formula, method, remark, diffusion barrier of the Ta_IrV_Ir pair [eV]
intragranular diffusion of Ta in bulk Ir, DFT-r2SCAN, this method missed its lab check, 2.84